Formula	Case	Method	Remark	Potential energy change ΔV at 24.9 fs along the trajectory [eV]	Potential energy change ΔV at 31.4 fs along the trajectory [eV]	Potential energy change ΔV at 37.6 fs along the trajectory [eV]	Potential energy change ΔV at 43.7 fs along the trajectory [eV]	Potential energy change ΔV at 55.8 fs along the trajectory [eV]	Potential energy change ΔV at 61.8 fs along the trajectory [eV]
pristine monoclinic HfO2(-111)	one impact of a neutral 50 eV Ar atom, impact at θ_i = 30°, aimed 0.55 Å off Hf lying 1.2 Å below the top and 1.68 Å off O lying 0.6 Å below the top, slab held at 0 K, depths counted downward from the highest host atom, negative above it	r2SCAN molecular dynamics	one trajectory, not a mean	29.35	6.02	7.28	9.45	11.41	11.79